DFT results

In2AlN3 (space group I-4m2) by PET-MAD-S 1.6 (machine-learned potential) -> bulk modulus B 160 GPa
Sn3GeSi2N8 (space group Pm, monoclinic), at 2 GPa by mBJ+SOC -> calculated minimum direct energy gap 2.465 eV
Mg3SSeTe (space group P3m1) by LDA -> directionally averaged hole effective mass (harmonic mean) 0.450 m₀
B2 MgAg by LDA -> N(E) within ~0.2 eV of E_F 0.269 states/eV per atom, mean magnitude of the group velocity on the Fermi surface 13.02 10⁵ m/s, ħω_p (directional average) 8.738 eV, direction-averaged ρλ 8.860 10⁻¹⁶ Ω m²